The (001) face of Mg3Pd3Ga2 (Cmcm) (d_slab = 6.5 Å) was studied in r²SCAN (remark: doubtful), where its density of states within about 0.2 eV of the Fermi level equals 0.283 states/eV per atom.
Within r²SCAN, Hf2Ta2CN3 (P-3m1) is found to have a density of states within about 0.2 eV of the Fermi level of 0.303 states/eV per atom.
Within vdW-DF-C09, the (010) surface of Au2Ag7Ga2 (C2/m) (8.0 Å film) (remark: doubtful) is found to have a density of states within about 0.2 eV of the Fermi level of 0.346 states/eV per atom.
Within r²SCAN, PtNi2Cu3 (P-6m2) is found to have a density of states within about 0.2 eV of the Fermi level of 0.705 states/eV per atom.
Within GGA-PBEsol, VO (R-3m) is found to have a density of states within about 0.2 eV of the Fermi level of 0.683 states/eV per atom and a mean Fermi velocity of 4.639 10⁵ m/s.
Within HSE, the (001) face of V2Al3 (P4_132) (d_slab = 6.6 Å) is found to have a density of states within about 0.2 eV of the Fermi level of 0.605 states/eV per atom.
Sr3Mg2Au3Sn (Amm2) was studied in GGA-PBEsol (remark: doubtful), where its density of states within about 0.2 eV of the Fermi level equals 0.610 states/eV per atom.
Within r²SCAN, PdGaAl (I4mm) is found to have a density of states within about 0.2 eV of the Fermi level of 0.223 states/eV per atom and a mean Fermi velocity of 10.63 10⁵ m/s.
MnFe3 (I4/mmm) was studied in r²SCAN, where its density of states within about 0.2 eV of the Fermi level equals 1.049 states/eV per atom, its mean Fermi velocity equals 2.844 10⁵ m/s, its spin polarisation near the Fermi level equals -13.48 % and its largest spin moment on one atom equals 2.950 μB.
Within mBEEF, Y3PdAl3Si2 (P-62m) is found to have a density of states within about 0.2 eV of the Fermi level of 0.381 states/eV per atom.
Within HSE, Hf3Cu (P4/mmm) is found to have a density of states within about 0.2 eV of the Fermi level of 0.557 states/eV per atom and a mean Fermi velocity of 2.965 10⁵ m/s.
Within LDA, a (110) film of WRh8 (about 11 Å thick ({100} on the underlying cubic axes), with Pd for the outermost Rh) is found to have a density of states within about 0.2 eV of the Fermi level of 0.938 states/eV per atom.
The (100) face of Sc2Co2Si (Immm) (d_slab = 3.8 Å) was studied in HISS, where its density of states within about 0.2 eV of the Fermi level equals 0.580 states/eV per atom.
The (100) surface of RhGa3 (P42/mnm) (9.7 Å film) was studied in HSE, where its density of states within about 0.2 eV of the Fermi level equals 0.336 states/eV per atom.
Within LDA, Ag2Al7 (P-31m) (remark: doubtful) is found to have a density of states within about 0.2 eV of the Fermi level of 0.315 states/eV per atom.
Within r²SCAN, the (001) face of Rh4Co (C2/m) (d_slab = 16.8 Å) is found to have a density of states within about 0.2 eV of the Fermi level of 1.336 states/eV per atom, a spin polarisation near the Fermi level of -1.69 % and a largest spin moment on one atom of 2.194 μB.
Within GGA-PBEsol, the (010) face of Rh2AsBi (P2_1/c) (d_slab = 9.8 Å) is found to have a density of states within about 0.2 eV of the Fermi level of 0.425 states/eV per atom.
Mg3Gd2Ni2 (Cmmm) was studied in HSE, where its density of states within about 0.2 eV of the Fermi level equals 0.451 states/eV per atom, its spin polarisation near the Fermi level equals 8.33 % and its largest spin moment on one atom equals 7.158 μB.
Hf5C4N (Immm) was studied in optPBE-vdW, where its density of states within about 0.2 eV of the Fermi level equals 0.147 states/eV per atom.
Co3Ga2Al2 (R-3m) was studied in HSE, where its density of states within about 0.2 eV of the Fermi level equals 0.500 states/eV per atom.
Within r²SCAN, the (101) face of MnPt4Ni5 (P4/m) (d_slab = 9.2 Å) is found to have a density of states within about 0.2 eV of the Fermi level of 0.855 states/eV per atom and a spin polarisation near the Fermi level of -55.98 %.
The (100) face of Ir4Rh4Ni (I4/mmm) (d_slab = 8.0 Å) was studied in GGA-PBEsol, where its density of states within about 0.2 eV of the Fermi level equals 1.534 states/eV per atom.
Within HSE, a (100) film of Ti2Pd2In (roughly 11 angstroms thick, using the ordered phase's crystallographic axes) (remark: doubtful: the cells may be in different spin or electronic states, so their differences needn't come from the stated change) is found to have a density of states within about 0.2 eV of the Fermi level of 0.670 states/eV per atom.
UIrSi3 (I4mm) was studied in MS-PBEl, where its density of states within about 0.2 eV of the Fermi level equals 0.911 states/eV per atom, its spin polarisation near the Fermi level equals 59.09 % and its largest spin moment on one atom equals 2.131 μB.